{"formula": "trigonal AlB2N3", "sg": "P3m1", "xc": "DFT-r2SCAN", "lowest zone-center optical phonon frequency (negative if imaginary) [cm^-1]": 247.2, "isotropic average of the lattice thermal conductivity tensor at 300 K [W m-1 K-1]": 107.7, "lattice thermal conductivity perpendicular to the c axis at 300 K [W m-1 K-1]": 118.3, "directionally averaged lattice thermal conductivity at 300 K without isotope scattering [W m-1 K-1]": 114.6}
{"formula": "tetragonal Ga3InP2Sb2", "sg": "P-4m2", "case": "-3% biaxial strain parallel to (001)", "xc": "DFT-r2SCAN", "average volume per atom [Å3/atom]": 24.9}